DFT results

| compound | space group | system | method | remark | result |
|---|---|---|---|---|---|
| Hg3Tl | Pm-3m | r2SCAN-optimized geometry | r²SCAN | - | product ρλ of resistivity and mean free path (constant mean free path) 14.3 ×10⁻¹⁶ Ω m² |
| dhcp La | P6_3/mmc | r2SCAN-optimized geometry | LAK | the structure isn't fully relaxed; the lattice has imaginary phonons at 295 K in one or more functionals | product ρλ of resistivity and mean free path (constant mean free path, along a) 13.8 ×10⁻¹⁶ Ω m²; product ρλ of resistivity and mean free path (constant mean free path, along c) 11.4 ×10⁻¹⁶ Ω m²; product ρλ of resistivity and mean free path (constant mean free path, from the conductivity's mean over directions) 12.9 ×10⁻¹⁶ Ω m² |
| AgLuSi | P-62m | r2SCAN-optimized geometry | r²SCAN | - | product ρλ of resistivity and mean free path (constant mean free path, along a) 108 ×10⁻¹⁶ Ω m²; product ρλ of resistivity and mean free path (constant mean free path, along c) 50.3 ×10⁻¹⁶ Ω m²; product ρλ of resistivity and mean free path (constant mean free path, from the conductivity's mean over directions) 78.2 ×10⁻¹⁶ Ω m² |
| InIrLi2 | F-43m | - | r²SCAN | not checked against measurements | product ρλ of resistivity and mean free path (constant mean free path) 11.5 ×10⁻¹⁶ Ω m² |
| AlCTa2 MAX phase | - | r2SCAN-optimized geometry | LAK | - | product ρλ of resistivity and mean free path (constant mean free path, along a) 10.5 ×10⁻¹⁶ Ω m²; product ρλ of resistivity and mean free path (constant mean free path, along c) 48.5 ×10⁻¹⁶ Ω m²; product ρλ of resistivity and mean free path (constant mean free path, from the conductivity's mean over directions) 14.2 ×10⁻¹⁶ Ω m² |
| LaPdSn | P-62m | r2SCAN structure | PBEsol | - | product ρλ of resistivity and mean free path (constant mean free path, along a) 69.1 ×10⁻¹⁶ Ω m²; product ρλ of resistivity and mean free path (constant mean free path, along c) 25.1 ×10⁻¹⁶ Ω m²; product ρλ of resistivity and mean free path (constant mean free path, from the conductivity's mean over directions) 43.7 ×10⁻¹⁶ Ω m² |
| NbRh3 | Pm-3m | r2SCAN structure | HSE06 | - | product ρλ of resistivity and mean free path (constant mean free path) 10.7 ×10⁻¹⁶ Ω m² |
| L10 PtZn | P4/mmm | r2SCAN structure | HSE06 | - | product ρλ of resistivity and mean free path (constant mean free path, along a) 13.4 ×10⁻¹⁶ Ω m²; product ρλ of resistivity and mean free path (constant mean free path, along c) 7.83 ×10⁻¹⁶ Ω m²; product ρλ of resistivity and mean free path (constant mean free path, from the conductivity's mean over directions) 10.8 ×10⁻¹⁶ Ω m² |
| RhSi | Pnma | r2SCAN structure, axes b < a < c | PBEsol | - | product ρλ of resistivity and mean free path (constant mean free path, along a) 105 ×10⁻¹⁶ Ω m²; product ρλ of resistivity and mean free path (constant mean free path, along b) 15.8 ×10⁻¹⁶ Ω m²; product ρλ of resistivity and mean free path (constant mean free path, along c) 31.0 ×10⁻¹⁶ Ω m²; product ρλ of resistivity and mean free path (constant mean free path, from the conductivity's mean over directions) 28.6 ×10⁻¹⁶ Ω m² |
| Lu3Ge4 | Cmcm | r2SCAN structure, axes a < b < c | r²SCAN+SOC | - | product ρλ of resistivity and mean free path (constant mean free path, along a) 22.3 ×10⁻¹⁶ Ω m²; product ρλ of resistivity and mean free path (constant mean free path, along b) 35.1 ×10⁻¹⁶ Ω m²; product ρλ of resistivity and mean free path (constant mean free path, along c) 26.3 ×10⁻¹⁶ Ω m²; product ρλ of resistivity and mean free path (constant mean free path, from the conductivity's mean over directions) 27.0 ×10⁻¹⁶ Ω m² |
| CaCu5-type Cu5La | - | r2SCAN-optimized geometry | HSE06 | - | product ρλ of resistivity and mean free path (constant mean free path, along a) 14.2 ×10⁻¹⁶ Ω m²; product ρλ of resistivity and mean free path (constant mean free path, along c) 6.44 ×10⁻¹⁶ Ω m²; product ρλ of resistivity and mean free path (constant mean free path, from the conductivity's mean over directions) 10.1 ×10⁻¹⁶ Ω m² |
| BaCuSn2 | Cmcm | r²SCAN geometry, c < a < b setting | LAK | - | product ρλ of resistivity and mean free path (constant mean free path, along a) 16.2 ×10⁻¹⁶ Ω m²; product ρλ of resistivity and mean free path (constant mean free path, along b) 43.6 ×10⁻¹⁶ Ω m²; product ρλ of resistivity and mean free path (constant mean free path, along c) 15.5 ×10⁻¹⁶ Ω m²; product ρλ of resistivity and mean free path (constant mean free path, from the conductivity's mean over directions) 20.1 ×10⁻¹⁶ Ω m² |
| Al4Zr5 | P6_3/mcm | r2SCAN-optimized geometry | HSE06 | - | product ρλ of resistivity and mean free path (constant mean free path, along a) 29.7 ×10⁻¹⁶ Ω m²; product ρλ of resistivity and mean free path (constant mean free path, along c) 12.8 ×10⁻¹⁶ Ω m²; product ρλ of resistivity and mean free path (constant mean free path, from the conductivity's mean over directions) 20.6 ×10⁻¹⁶ Ω m² |
| As6Mg4Rh7 | Im-3m | r2SCAN-optimized geometry | LAK | - | product ρλ of resistivity and mean free path (constant mean free path) 28.4 ×10⁻¹⁶ Ω m² |
| orthorhombic P2W | - | r²SCAN meta-GGA geometry, axes labelled b, c, a from longest to shortest | r²SCAN+SOC | - | product ρλ of resistivity and mean free path (constant mean free path, along a) 38.6 ×10⁻¹⁶ Ω m²; product ρλ of resistivity and mean free path (constant mean free path, along b) 73.8 ×10⁻¹⁶ Ω m²; product ρλ of resistivity and mean free path (constant mean free path, along c) 30.9 ×10⁻¹⁶ Ω m²; product ρλ of resistivity and mean free path (constant mean free path, from the conductivity's mean over directions) 41.8 ×10⁻¹⁶ Ω m² |
| As4CaRh6 | P-6m2 | r2SCAN-optimized geometry | PBEsol | - | product ρλ of resistivity and mean free path (constant mean free path, along a) 18.9 ×10⁻¹⁶ Ω m²; product ρλ of resistivity and mean free path (constant mean free path, along c) 19.1 ×10⁻¹⁶ Ω m²; product ρλ of resistivity and mean free path (constant mean free path, from the conductivity's mean over directions) 19.0 ×10⁻¹⁶ Ω m² |
| CuNiSb2 | P-3m1 | - | r²SCAN+SOC | not checked against measurements | product ρλ of resistivity and mean free path (constant mean free path, along a) 10.5 ×10⁻¹⁶ Ω m²; product ρλ of resistivity and mean free path (constant mean free path, along c) 16.0 ×10⁻¹⁶ Ω m²; product ρλ of resistivity and mean free path (constant mean free path, averaged over directions) 11.9 ×10⁻¹⁶ Ω m² |
| NbNiGe | Pnma | r2SCAN structure, axes b < a < c | LAK | - | product ρλ of resistivity and mean free path (constant mean free path, along a) 13.6 ×10⁻¹⁶ Ω m²; product ρλ of resistivity and mean free path (constant mean free path, along b) 29.7 ×10⁻¹⁶ Ω m²; product ρλ of resistivity and mean free path (constant mean free path, along c) 21.1 ×10⁻¹⁶ Ω m²; product ρλ of resistivity and mean free path (constant mean free path, from the conductivity's mean over directions) 19.4 ×10⁻¹⁶ Ω m² |
| Pd3Pb | Pm-3m | r2SCAN structure | r²SCAN+SOC | - | product ρλ of resistivity and mean free path (constant mean free path) 78.6 ×10⁻¹⁶ Ω m² |
| C40 TaSi2 | P6222 | r2SCAN structure | r²SCAN | - | product ρλ of resistivity and mean free path (constant mean free path, along a) 19.3 ×10⁻¹⁶ Ω m²; product ρλ of resistivity and mean free path (constant mean free path, along c) 20.5 ×10⁻¹⁶ Ω m²; product ρλ of resistivity and mean free path (constant mean free path, from the conductivity's mean over directions) 19.7 ×10⁻¹⁶ Ω m² |
| RuSiZr | P-62m | r2SCAN-optimized geometry | PBEsol | - | product ρλ of resistivity and mean free path (constant mean free path, along a) 39.3 ×10⁻¹⁶ Ω m²; product ρλ of resistivity and mean free path (constant mean free path, along c) 6.76 ×10⁻¹⁶ Ω m²; product ρλ of resistivity and mean free path (constant mean free path, from the conductivity's mean over directions) 15.1 ×10⁻¹⁶ Ω m² |
| Hf2NiP | P2_1/m | r2SCAN cell and atomic positions, with c > a > b | r²SCAN | - | product ρλ of resistivity and mean free path (constant mean free path, from the conductivity's mean over directions) 18.8 ×10⁻¹⁶ Ω m² |
| L12 Pd3Sn | - | r2SCAN-optimized geometry | HSE06 | - | product ρλ of resistivity and mean free path (constant mean free path) 36.4 ×10⁻¹⁶ Ω m² |
| Sc3RhC4 | Immm | r2SCAN structure, axes a < b < c | LAK | the lattice has imaginary phonons at 295 K in one or more functionals | product ρλ of resistivity and mean free path (constant mean free path, along a) 14.0 ×10⁻¹⁶ Ω m²; product ρλ of resistivity and mean free path (constant mean free path, along b) 11.8 ×10⁻¹⁶ Ω m²; product ρλ of resistivity and mean free path (constant mean free path, along c) 93.9 ×10⁻¹⁶ Ω m²; product ρλ of resistivity and mean free path (constant mean free path, from the conductivity's mean over directions) 18.0 ×10⁻¹⁶ Ω m² |
| OsSi | Pm-3m | r2SCAN structure | r²SCAN+SOC | - | product ρλ of resistivity and mean free path (constant mean free path) 22.3 ×10⁻¹⁶ Ω m² |
| ClHLu | R-3m | r2SCAN-optimized geometry | LAK | without dispersion, so weakly bound layers or chains may lie too far apart | product ρλ of resistivity and mean free path (constant mean free path, along a) 61.1 ×10⁻¹⁶ Ω m²; product ρλ of resistivity and mean free path (constant mean free path, along c) 981 ×10⁻¹⁶ Ω m²; product ρλ of resistivity and mean free path (constant mean free path, from the conductivity's mean over directions) 88.9 ×10⁻¹⁶ Ω m² |
| SrCu2Ga | R-3m | - | HSE06 | not checked against measurements | product ρλ of resistivity and mean free path (constant mean free path, along a) 8.85 ×10⁻¹⁶ Ω m²; product ρλ of resistivity and mean free path (constant mean free path, along c) 42.7 ×10⁻¹⁶ Ω m²; product ρλ of resistivity and mean free path (constant mean free path, averaged over directions) 12.0 ×10⁻¹⁶ Ω m² |
| PdY | Cmcm | - | HSE06 | not checked against measurements | product ρλ of resistivity and mean free path (constant mean free path, along a) 12.8 ×10⁻¹⁶ Ω m²; product ρλ of resistivity and mean free path (constant mean free path, along b) 23.0 ×10⁻¹⁶ Ω m²; product ρλ of resistivity and mean free path (constant mean free path, along c) 8.66 ×10⁻¹⁶ Ω m²; product ρλ of resistivity and mean free path (constant mean free path, averaged over directions) 12.6 ×10⁻¹⁶ Ω m² |
| Ag2AlSc | Fm-3m | r2SCAN-optimized geometry | LAK | - | product ρλ of resistivity and mean free path (constant mean free path) 15.2 ×10⁻¹⁶ Ω m² |
| Heusler Pd2ScSn | - | r2SCAN-optimized geometry | r²SCAN+SOC | - | product ρλ of resistivity and mean free path (constant mean free path) 14.1 ×10⁻¹⁶ Ω m² |
| Ca2GePd2 | Fdd2 | r²SCAN geometry, c < a < b setting | r²SCAN | - | product ρλ of resistivity and mean free path (constant mean free path, along a) 49.1 ×10⁻¹⁶ Ω m²; product ρλ of resistivity and mean free path (constant mean free path, along b) 38.8 ×10⁻¹⁶ Ω m²; product ρλ of resistivity and mean free path (constant mean free path, along c) 139 ×10⁻¹⁶ Ω m²; product ρλ of resistivity and mean free path (constant mean free path, from the conductivity's mean over directions) 56.3 ×10⁻¹⁶ Ω m² |
| PdSiTi | Pnma | r2SCAN cell and atomic positions, with c > a > b | r²SCAN | - | product ρλ of resistivity and mean free path (constant mean free path, along a) 124 ×10⁻¹⁶ Ω m²; product ρλ of resistivity and mean free path (constant mean free path, along b) 89.0 ×10⁻¹⁶ Ω m²; product ρλ of resistivity and mean free path (constant mean free path, along c) 111 ×10⁻¹⁶ Ω m²; product ρλ of resistivity and mean free path (constant mean free path, from the conductivity's mean over directions) 106 ×10⁻¹⁶ Ω m² |